Calculated properties

- the reaction Al(CH3CH(CH2)CH3)(iPr-amd)* → Al(iPr-amd)* + CH3CH(CH2)CH3* on Al-terminated θ-CuAl2(001), iPr-amd: N,N'-diisopropylacetamidinate: harmonic transition-state theory on optB88-vdW//rev-vdW-DF2 (remark: the same calculation in rev-vdW-DF2 missed its lab check on barriers; the saddle has no imaginary mode on a rigid slab) log10(k_f/s⁻¹) at 200 °C 3.1, log10(k_f/s⁻¹) at 300 °C 4.8, log10(k_f/s⁻¹) at 400 °C 6.0, log10(k_rev/s⁻¹) at 300 °C, per site at unit coverages 7.9
- gas-phase dissociative ionization e⁻ + SiF3(OPh) → SiF2(OPh) + F⁺ + 2 e⁻: B2GP-PLYP-D3(BJ)//ωB97X-D3(BJ) (remark: not checked against measurements) thermodynamic threshold energy at 0 K 24.31 eV
- amorphous multicomponent oxide with In, Ga and Zn cations in a mole ratio of 1:3:2, Ga atom (neighbours O at 1.89, 1.98, 2.06 and 2.18 Å; H at 1.65 Å; nearest metal Zn at 2.81 Å; 1.65 Å from the defect) at interstitial H (charge -1; as H on metal; nearest metals Ga at 1.6 Å, Zn at 2.0 Å, Ga at 2.6 Å, Ga at 2.9 Å and Ga at 3.0 Å): HSE06 on r2SCAN geometries (remark: such values missed their lab check; a learned potential made the glass; usually not the lowest form at this charge) ⁷¹Ga quadrupolar coupling constant C_Q 25.8 MHz, EFG asymmetry parameter η 0.49
- amorphous InGaZnO4 surface at a coverage of 6.9 OH per nm², Si atom (in a molecule with no bond to the surface; bonded to N and 3 C; one of 2 alike) of intact adsorbed SiMe3(NHSiMe3), surface coverage 0.86 nm⁻²: PBEsol ΔSCF on r2SCAN+rVV10 geometries (remark: not checked against measurements; one small patch, and a learned potential made the glass; the surface is metastable, as it has a lower form) core-level Si 2p3/2 binding-energy shift (relative to Si bonded to N and 3 C in gaseous SiMe3(NHSiMe3)) -0.51 eV
- Zr5Al3C (P6_3/mcm, hexagonal), structure optimized with r2SCAN: DFT (PBEsol) G/A (ballistic) across (0001) 0.769 ×10¹⁵ S/m², G/A (ballistic) across (10-10) 0.273 ×10¹⁵ S/m², G/A (ballistic) across (11-20) 0.275 ×10¹⁵ S/m², G/A (ballistic) across (10-11) 0.628 ×10¹⁵ S/m²
- SrIn4 (C2/m, monoclinic), r²SCAN geometry, b < c < a setting: LAK + Boltzmann transport with a constant relaxation time (remark: the same calculation in r2SCAN missed its lab check on Hall coefficients for a constant mean free path; the mean Hall coefficient's sign depends on the scattering that is assumed; so anisotropic that a polycrystal's value can lie far from the mean) directional mean of the ordinary Hall coefficient for ω_cτ ≪ 1 at 295 K (R_H < 0 for electrons) 3.94 ×10⁻¹⁰ m³/C
- the reaction Rh(acac)3* → Rh(acac)2* + acac* on Rh(111) precovered with 5.1 O per nm², 1.57 nm² cell, acac: acetylacetonate: rev-vdW-DF2 (remark: DFT didn't follow the whole path) transition-state Rh–O bond length for the bond being broken 2.39 Å, ν_imag of the transition state (magnitude, slab frozen) 160 cm-1, q_ads(TS), net Bader charge -0.49 e, zero-point energy correction to the forward activation energy -0.05 eV
- a-Al2O3 with a surface OH coverage of 7.2 per nm², reaction O-H* + Ru(tmm)(CO)3 → O-Ru(CO)3(tmm·H)* (Ru(tmm)(CO)3 = tricarbonyl(trimethylenemethane)ruthenium) at a full inhibitor layer of (dimethylamino)trimethylsilane (bound by SiMe3(NMe2) + H* → SiC3H9* + C2H7N; 2.7 per nm²), 1.11 nm² supercell, gas pressure 10 Pa: transition-state theory on HSE06-D3(BJ)//r2SCAN+rVV10 (remark: not checked against measurements; one patch of a glass that a learned potential made; the slab has a lower form; with estimated vibrations) Arrhenius activation energy of the reaction from the adsorbed state at 250 °C 2.79 eV, decadic logarithm of the rate coefficient in s⁻¹ for reaction out of the adsorbed state at 250 °C -14.9, decadic logarithm of the reverse reaction rate constant, k in s⁻¹, at 250 °C 5.2, log10 of the forward rate per site in s⁻¹ at 250 °C, ignoring the reverse reaction -22.7
- zinc-blende GaAs (F-43m), Ti on Ga's site, net spin 1 μB at charge 0 and 2 μB at charge -1: hybrid DFT (HSE06) (remark: such values missed their lab check) PL FWHM (0 K, hole capture, initial charge -1) 0.10 eV
- an isolated pair of neutral Sb and Ba atoms, lowest electronic state found, spin-unrestricted: scalar-relativistic r2SCAN difference between the numbers of majority- and minority-spin electrons at 0.8 Å 5, difference between the numbers of majority- and minority-spin electrons at 1 Å 1, difference between the numbers of majority- and minority-spin electrons at 1.1 Å 1, difference between the numbers of majority- and minority-spin electrons at 1.2 Å 1, difference between the numbers of majority- and minority-spin electrons at 1.3 Å 1, difference between the numbers of majority- and minority-spin electrons at 1.4 Å 1
- clean Ru(0001), dichlorobis(cyclopentadienyl)hafnium adsorbed on a full inhibitor layer of bis(dimethylamino)dimethylsilane (bound by SiMe2(NMe2)2 → SiC6H17N2* + ½ H2; 1.9 per nm²), less one molecule per cell,, lateral cell area: 1.57 nm²: transition-state theory on rev-vdW-DF2//r2SCAN+rVV10 (remark: not checked against measurements; with estimated vibrations) Arrhenius E_des for intact molecular desorption at 250 °C 1.09 eV, log10 of the molecular desorption rate constant in s⁻¹ at 150 °C 6.1, log10 of the molecular desorption rate constant in s⁻¹ at 250 °C 8.6, log10 of the molecular desorption rate constant in s⁻¹ at 350 °C 10.3
- gaseous ReH4, name: rhenium tetrahydride: ωB97M-V without VV10//ωB97X-D3(BJ) molecular dipole moment 0.00 D